Crystal, Space group, Method, v_t (polycrystal) [km/s], Debye temperature Θ_D from the average sound velocity [K]
ScInGeSiO7, P1, SevenNet-l3i5 (machine-learned potential), 3.480, 498.7
Na2LiRh3O6, C2/m, GGA-PBE, 3.198, 481.2
ordered NbMoSe0.5S2.5, Pm, PET-OMat-S (machine-learned potential), 3.014, 380.7
MgCdZnHgTe4, Aem2, PET-MAD-S 1.6 (machine-learned potential), 1.664, 173.0